{"compound": "ZrV₂S₄Se₂", "space_group": "P3̄m1", "method": "vdW-DF2", "ΔEf [eV per atom]": -1.11}
{"compound": "Sc₂S₂Te", "space_group": "P3̄m1", "method": "PET-OMat-S (machine-learned potential)", "ΔEf [eV per atom]": -1.58}
{"compound": "Sn₅SSe₃Te", "space_group": "R3m", "method": "LDA", "ΔEf [eV per atom]": -0.47}
{"compound": "ScTaO₄", "space_group": "P2₁/c", "method": "HSE06", "ΔEf [eV per atom]": -3.32}
{"compound": "V2Pd", "space_group": "Fmmm", "method": "optB88-vdW", "ΔEf [eV per atom]": -0.16}
{"compound": "Rb4Se3S", "space_group": "P3m1", "method": "HSE06", "ΔEf [eV per atom]": -1.02}
{"compound": "TlNO3", "space_group": "R3m", "experimental value": "TlNO3 (Pnma): formation enthalpy = -243.93 kJ/mol (298 K)", "method": "LDA", "remark": "doubtful: it includes the strain energy of another functional's geometry", "ΔEf [eV per atom]": -0.80}
{"compound": "CsMgAs", "space_group": "P4/nmm", "method": "BEEF-vdW", "ΔEf [eV per atom]": -0.66}